DFT results

Compound & Space group & Theory & Remark & Highest optical phonon frequency at Γ [cm^-1] \\
\hline
TaVN$_{2}$ & Imm2 & MACE-MPA-0 (machine-learned potential) & without LO-TO splitting & 471 \\
AgAl5 & C2/m & EAM (force field) & without LO-TO splitting & 293 \\
TaNbW$_{2}$Mo$_{2}$ & Amm2 & SevenNet-0 (machine-learned potential) & without LO-TO splitting & 198 \\
FePtSi2 & P21 & PBEsol & without LO-TO splitting & 387 \\
Ti$_{2}$Mo$_{2}$CN & I$\bar{4}$m2 & PET-OMAD-S (machine-learned potential) & without LO-TO splitting & 761 \\
NaLiY$_{2}$Se$_{4}$ & C2/m & MACE-MPA-0 (machine-learned potential) & without LO-TO splitting & 243 \\
HfTiSi$_{4}$ & Amm2 & PET-MAD-S 1.6 (machine-learned potential) & without LO-TO splitting & 459 \\
anti-K2NiF4-type Sr$_{4}$Sb$_{2}$O & - & PBEsol & without LO-TO splitting & 298 \\
Pb$_{5}$S$_{4}$Se & C2/m & PBE & without LO-TO splitting & 210 \\
LaMnRuSi$_{2}$ & I$\bar{4}$m2 & PET-OMat-S (machine-learned potential) & without LO-TO splitting & 357 \\
MgCdZn$_{4}$O$_{6}$ & Cm & PBE & without LO-TO splitting & 528 \\
ZnGeBr$_{6}$ & R3 & PBE+D3(BJ) & without LO-TO splitting & 237 \\
RhCoAl$_{2}$ & P4/mmm & PBE & without LO-TO splitting & 410 \\
Pb$_{2}$Si$_{3}$C$_{5}$ & C2 & PET-OMat-S (machine-learned potential) & without LO-TO splitting & 795 \\
In2GaAl2P5 & Cm & PET-OMAD-S (machine-learned potential) & without LO-TO splitting & 422 \\
Pt$_{3}$In$_{5}$Ga & I$\bar{4}$m2 & PET-OMat-S (machine-learned potential) & without LO-TO splitting & 158 \\
Ta$_{3}$NbC$_{4}$ & P4/mmm & PBE & without LO-TO splitting & 637 \\
In$_{2}$PSb & R3m & PBE & without LO-TO splitting & 280 \\
RuIr$_{3}$O$_{8}$ & Cmmm & PBEsol & without LO-TO splitting & 772 \\
Li$_{2}$Sr$_{2}$CTe & Pmn2$_{1}$ & MACE-MPA-0 (machine-learned potential) & doubtful: it relaxed to a cell whose proportions differ from the given one's by over 8%; without LO-TO splitting & 500 \\
LiNiO6I & P312 & PBE & without LO-TO splitting & 660 \\
Ga$_{2}$AlPSb$_{2}$ & P3m1 & PET-OMAD-S (machine-learned potential) & without LO-TO splitting & 339 \\
RuFe$_{2}$ & Fmmm & SevenNet-0 (machine-learned potential) & without LO-TO splitting & 347 \\
PdNi$_{3}$ & Pmmm & PBEsol & without LO-TO splitting & 273 \\